Si vacancy near the interface of nitrided SiO2 on Si0.75Ge0.25(110) strained to Si, Si₀.₇₅Ge₀.₂₅ side of interface 1, d = 2.7 Å, NN = 2 Ge + 2 Si; DFT-HSE06 (remark: one site in one model; a nearby site is lower; a lower state of another sort isn't counted; the defect moves or rebonds away from this site; includes a wider rearrangement of the stack; its rebonding leaves an atom further out short of a bond; this method missed its lab check); thermodynamic charge-state transition energy (0/-1) from the valence band top of Si₀.₇₅Ge₀.₂₅: 0.69 eV; EC − Et (0/-1, Si₀.₇₅Ge₀.₂₅): 0.21 eV; (0/-1) charge transition level above the VBM of amorphous SiO₂: 4.46 eV; separation between the amorphous SiO₂ conduction-band edge and the 0/-1 trap level, EC − Et: 3.01 eV